Computed values

Task: estimate the r2SCAN-D4//ωB97X-D3(BJ) result for the gas-phase electron-impact dissociative ionization e + LaCl2(NCO) → LaCl2⁺ + NCO + 2e (remark: not checked against measurements).
Answer: reaction threshold energy from thermochemistry at 0 K 11.01 eV

Task: estimate the PBE0-D3(BJ)//ωB97X-D3(BJ) result for the gas-phase ion-pair formation e⁻ + TeCl(NMe2) → Te(NMe2)⁺ + Cl⁻ + e⁻ (remark: not checked against measurements).
Answer: reaction threshold energy from thermochemistry at 0 K 6.72 eV

Q: What does B2GP-PLYP-D3(BJ)//ωB97X-D3(BJ) give for the gas-phase dissociative ionization e⁻ + 2-C4F6 → CF3CCCF2⁺ + F + 2 e⁻ (parent molecule: hexafluoro-2-butyne) (remark: this method's mean absolute error is over its lab check's limit)?
A: The reaction threshold energy from thermochemistry at 0 K is 13.42 eV.

Task: estimate the ωB97M-V//ωB97X-D3(BJ) result for the gas-phase dissociative ionization e⁻ + Al(tBu)Cl2 → Al(tBu)Cl + Cl⁺ + 2 e⁻ (remark: not checked against measurements).
Answer: reaction threshold energy from thermochemistry at 0 K 18.10 eV

Q: What does B2GP-PLYP-D3(BJ)//ωB97X-D3(BJ) give for the gas-phase dissociative ionization e⁻ + GeCl3(NMe2) → GeCl2(NMe2)⁺ + Cl + 2 e⁻ (remark: not checked against measurements)?
A: The reaction threshold energy from thermochemistry at 0 K is 11.05 eV.

Q: What does ωB97M-V//ωB97X-D3(BJ) give for the gas-phase dissociative ionization e⁻ + BMe3(NMe3) → BMe3⁺ + NMe3 + 2 e⁻ (remark: not checked against measurements)?
A: The reaction threshold energy from thermochemistry at 0 K is 10.45 eV.

Task: estimate the r2SCAN-D4//ωB97X-D3(BJ) result for the gas-phase dissociative ionization e⁻ + SnMeBr3 → SnMeBr2 + Br⁺ + 2 e⁻ (remark: not checked against measurements).
Answer: reaction threshold energy from thermochemistry at 0 K 14.96 eV

Task: estimate the r2SCAN-D4//ωB97X-D3(BJ) result for the gas-phase ion-pair formation e⁻ + BiPh2 → BiPh⁺ + Ph⁻ + e⁻ (remark: not checked against measurements).
Answer: reaction threshold energy from thermochemistry at 0 K 8.48 eV

Q: What does ωB97M-V//ωB97X-D3(BJ) give for the gas-phase ion-pair formation e⁻ + SiMe2(OEt)2 → SiMe2(OEt)⁺ + OEt⁻ + e⁻ (remark: not checked against measurements)?
A: The reaction threshold energy from thermochemistry at 0 K is 9.40 eV.

Q: What does ωB97M-V//ωB97X-D3(BJ) give for the gas-phase dissociative electron attachment e⁻ + Ni(CO)2(CNMe) → Ni(CO)2 + CNMe⁻ (as loosely held pieces) (CNMe: methyl isocyanide) (remark: not checked against measurements)?
A: The reaction threshold energy from thermochemistry at 0 K is 1.66 eV.

Task: estimate the PBE0-D3(BJ)//ωB97X-D3(BJ) result for the gas-phase dissociative electron attachment e⁻ + CoMe2 → CoMe + CH3⁻ (remark: not checked against measurements).
Answer: reaction threshold energy from thermochemistry at 0 K 2.19 eV

Task: estimate the B2GP-PLYP-D3(BJ)//ωB97X-D3(BJ) result for the gas-phase dissociative ionization e⁻ + Mo(iPrCp)2H → Mo(iPrCp)2 + H⁺ + 2 e⁻ (remark: not checked against measurements).
Answer: reaction threshold energy from thermochemistry at 0 K 16.28 eV